DFT results

HISS+SOC gives a (010)-oriented surface of monoclinic PbCd3S4 in Cm (4.2 Å film) an electron affinity of 3.1 eV.
AM05 predicts that bismuth replacing beryllium in zinc blende BeS (12.5% Bi) (remark: doubtful) has a net spin moment of the cell of 0.359 μB and a largest spin moment on one atom of 0.037 μB.